Calculations on h-BN (P = 4.5 GPa) with rev-vdW-DF2 yield a cell length a of 2.500 Å, a cell length c of 6.044 Å, a ρ of 2.520 g/cc, a mean NN distance of 1.443 Å, a d_min(N–first shell) of 1.443 Å and a maximum first-shell N–neighbour separation r_max of 1.443 Å. Experimentally, BN (h-BN, P63/mmc) at ambient pressure has a density of 2.27 g/cm³. Experimentally, BN (hexagonal (h-BN), P63/mmc) at ambient pressure has a = 2.504, c = 6.666 Å.